At the r2SCAN level, a two-dimensional crystal of Sc3Sb3Se2STe6 (remark: doubtful) shows an E_vac − E_CBM of 3.25 eV.
According to PBEsol, the (100) surface of AlTaO4 [C2/m] (17.4 Å film) has an E_vac − E_CBM of 3.92 eV.